First-principles data

Task: estimate the LAK on r2SCAN geometries result for an O atom (bonded to 2 Ga and 1 Zn at 1.81 to 1.96 Å) (the lower in coupling of 2 such) in a-InGaZnO4 (low density, 4.75 g/cc) (defect-free, melt-quenched sample 5) (remark: such values missed their lab check; a learned potential made the glass; the sign means little, as η is near 1).
Answer: quadrupole coupling C_Q of ¹⁷O 4.56 MHz